Simulation summary

When Na5O2Cl (space group I4/mcm) is calculated with r²SCAN+rVV10, the formation energy per atom is -1.46 eV per atom.

When La$_{2}$Ge$_{2}$Br (space group R$\bar{3}$m) is calculated with r²SCAN+rVV10, the largest plasma energy ħω_p along any direction is 4.24 eV and the ω$_{p}$,mid/ω$_{p}$,min is 3.8.

When ScWO4 (space group Cmmm) is calculated with r²SCAN+U, the maximum local magnetic moment is 0.45 Bohr magnetons, the saturation magnetization is 0.00 T and the energy gain of the FM state over the most stable alternative spin configuration is -2 meV per magnetic atom.

We ran r²SCAN, of the electrons alone, at long wavelengths on CsCuO (space group Cmcm) and found that its n$_{max}$ − n$_{min}$ is 0.575 and its refractive index n is 1.987.

When orthorhombic SnSe (space group Pnma) is calculated with r²SCAN+rVV10, averaged at 300 K, the mean hole effective mass m$_{h}$* is 0.19 m₀. When it is measured, the hole mass is 0.15 m_e (orthorhombic, density-of-states).

When NaCdVO4 (space group Cmcm) is calculated with r²SCAN, the high-frequency dielectric constant is 3.63, the lowest Γ-point optical vibrational wavenumber is 59 cm^-1, the highest Γ-point phonon frequency including LO–TO splitting is 960 cm^-1, the wavenumber of the lowest infrared-active vibration is 59 cm^-1 and the static birefringence Δn(0) is 2.46.

When Rb$_{2}$NaGaSb$_{2}$ (space group Ibam) is calculated with r²SCAN+rVV10 with independent particles and G0W0's gap, where absorption reaches 1 per μm (remark: by direct transitions alone, 0.31 eV above the indirect gap), the photon energy at α = 1 × 10⁴ cm⁻¹ is 1.92 eV.

When BiSbF6 (space group R3) is calculated with r²SCAN+rVV10, the formation energy per atom is -2.53 eV per atom.